| Formula | Symmetry | Case | Theory | Remark | Result |
|---|---|---|---|---|---|
| PdTeSe | #156 | I_Te defect, doped with 25% iodine | r2SCAN | - | DOS near EF (about ±0.4 eV) 0.455 states/eV per atom |
| Al₈C₃Si₂Ge | #8 | - | PBE | - | DOS near EF (about ±0.4 eV) 0.194 states/eV per atom |
| β-AuTi₃ | #223 | Hᵢ× defect, 32-atom host supercell | LDA | - | DOS near EF (about ±0.4 eV) 1.079 states/eV per atom |
| KNi2Se2 | I4/mmm | Al substituting for Ni, 1 in 10 | PBEsol | - | DOS near EF (about ±0.4 eV) 0.942 states/eV per atom |
| HfTi3Si3Ge | Pm | - | SCAN | - | DOS near EF (about ±0.4 eV) 0.359 states/eV per atom |
| Ta₂Zr₃C₅ | #166 | N_C defect (site 3 of 3), doped with 5% nitrogen | r2SCAN | - | DOS near EF (about ±0.4 eV) 0.255 states/eV per atom |
| Hf₅N₅O₂ | #12 | V_N× defect (site 2 of 3), 36-atom host supercell | PBE | - | DOS near EF (about ±0.4 eV) 0.140 states/eV per atom |
| triiron aluminide (Fe₃Al) | #225 | Fe_Al× defect, 32-atom host supercell | PBEsol | - | DOS near EF (about ±0.4 eV) 1.031 states/eV per atom; spin polarization ratio near the Fermi energy -15.18 %; net spin magnetic moment per cell 49.95 Bohr magnetons; max. atomic spin moment ms 2.330 Bohr magnetons |
| BiInCa₄ | #99 | Hf_Ca defect (next to 1 Bi, 8 Ca and 4 In), substitution level 1/16 | PBE | doubtful | DOS near EF (about ±0.4 eV) 0.794 states/eV per atom |
| CuAl | #2 | Ag_Cu defect (site 1 of 3), doped with 10% silver | PBEsol | - | DOS near EF (about ±0.4 eV) 0.217 states/eV per atom |
| CuCaP | #194 | Ge_P defect, substitution level 1/8 | LDA | - | DOS near EF (about ±0.4 eV) 0.155 states/eV per atom |
| ZrCuSiAs | P4/nmm | neutral Si-on-Cu antisite, 32-atom cell | LDA | - | DOS near EF (about ±0.4 eV) 0.312 states/eV per atom |
| Au₃Be₄Cd | #146 | - | PBEsol | - | DOS near EF (about ±0.4 eV) 0.194 states/eV per atom |
| V₂TiHfO₈ | #71 | N_O defect (next to 1 Ti and 2 V), doped with 12.5% nitrogen | PBEsol | - | DOS near EF (about ±0.4 eV) 0.254 states/eV per atom; spin polarization ratio near the Fermi energy 73.15 %; net spin magnetic moment per cell 1 Bohr magnetons; max. atomic spin moment ms 0.761 Bohr magnetons |
| TaVO4 | Cmmm | Cl substituting for O (next to 1 Ta and 2 V), 12.5% Cl | r2SCAN | doubtful: the cells may differ in a second way, such as a distortion that only some of them made, so their differences needn't come from the stated change | DOS near EF (about ±0.4 eV) 0.258 states/eV per atom; spin polarization ratio near the Fermi energy 24.22 %; net spin magnetic moment per cell 2.235 Bohr magnetons; max. atomic spin moment ms 0.801 Bohr magnetons |
| MnRu₃O₈ | #12 | - | BLYP | - | DOS near EF (about ±0.4 eV) 0.607 states/eV per atom; spin polarization ratio near the Fermi energy 4.21 %; max. atomic spin moment ms 2.507 Bohr magnetons |
| Cd₂LiAg₃ | #164 | - | LDA | - | DOS near EF (about ±0.4 eV) 0.269 states/eV per atom |
| Pt₂Sr | #227 | - | PBEsol | - | DOS near EF (about ±0.4 eV) 0.562 states/eV per atom |
| L12 Ir₃Ta | #221 | Cᵢ× defect, 32-atom host supercell | PBEsol | - | DOS near EF (about ±0.4 eV) 0.388 states/eV per atom |
| C15 V₂Zr | #227 | - | LDA | - | DOS near EF (about ±0.4 eV) 1.863 states/eV per atom |
| Ga4As3N | P-43m | - | RPBE | doubtful | DOS near EF (about ±0.4 eV) 0.109 states/eV per atom |
| CaNiH3 | R-3m | Cd substituting for Ca, 1 in 7 | LDA | - | DOS near EF (about ±0.4 eV) 0.164 states/eV per atom |
| Pd₅MgP | #123 | Mg_P× defect, 28-atom host supercell | PBEsol | - | DOS near EF (about ±0.4 eV) 0.479 states/eV per atom |
| SnGe | #156 | Sn_Ge× defect (site 1 of 3), 24-atom host supercell | RPBE | - | DOS near EF (about ±0.4 eV) 0.121 states/eV per atom |